compound & case & functional & remark & E$_{vac}$ − E$_{VBM}$(bulk) on the side with the higher vacuum level [eV] \\
\hline
free-standing ($\bar{1}$11) slab of monoclinic (P21/c) ZrO$_2$ with 3 cation layers & H$_2$O coverage of 4 per 44 Å² on each side & one-shot HSE06 on r2SCAN+rVV10 orbitals and geometries & this method missed its lab check; some molecules are loosely bound and turn easily; sensitive to the arrangement of H; the k-mesh can miss a band edge & 6.37 \\